Calculated properties

Crystal, Case, Method, Remark, "Core-level Ti 2p3/2 binding energy (from the Fermi level, calibrated to one measured line) [eV]"
bare TiN (100) substrate, "surface Ti atom (bonded to 5 N, and to Cl of the adsorbate; 0.1 Å below the adsorbate-free surface's top heavy atom; one of 3 alike) beside the adsorbed product of the step HfCl4 → HfCl3* + Cl*, coverage 0.86 per nm²", RPBE ΔSCF on r2SCAN+rVV10 geometries, "its lab check passed, but had no case like this; the program warned about the relaxation's electronic state; its calibration, in a metal, may not carry over; the product may have lower forms", 454.75
pristine (001) facet of C54-type TiSi2, "surface Ti atom (bonded to H and 7 Si, and to N and Si of the adsorbate; 0.1 Å above the adsorbate-free surface's top heavy atom) beside reacted trisilylamine (split into H8NSi3 (on Si and Ti) and H (on Si and Ti)), coverage 0.64 per nm²", PBEsol ΔSCF on r2SCAN+rVV10 geometries, "its lab check passed, but had no case like this; the thin slab distorts; the surface is metastable, as it has a lower form; its calibration, in a metal, may not carry over; other products may be lower", 453.96